First-principles data

When orthorhombic Ta$_3$NbW$_2$Pt$_2$ (Pmm2) is calculated with MACE-MPA-0 (machine-learned potential), the formation energy per atom is -0.3 eV/atom.
We ran PBEsol on M-niobium pentoxide (+2% uniaxial strain along [110]) and found that its strain-induced change in total energy is 4.563 meV/atom, its uniaxial stress σ (positive in tension) is 4.924 GPa and its harmonic average of the effective mass of holes over crystal directions is 6.830 m0.